Computed values

formula; symmetry; theory; result
Bi25FeO39; #1; r2SCAN+U; "absolute value of the spin moment μS at the Fe site (SOC included) 3.75 Bohr magnetons; total spin moment M_spin with spin–orbit coupling (SOC) 4.99 μB per formula unit"
Ti5Ru6As; #71; DFT (r2SCAN); "dNN(Ru–As) 2.63 Å; dNN(Ti–Ru) 2.63 Å"
La8PtGa2; C2/m; DFT (r2SCAN); formation enthalpy -0.5 eV per atom
Mg6Pd5Sn; Immm; DFT (r2SCAN); "main component Vzz of the EFG tensor at Sn -3.91 ×10²¹ V/m²; EFG asymmetry parameter η at the Sn site 0.22"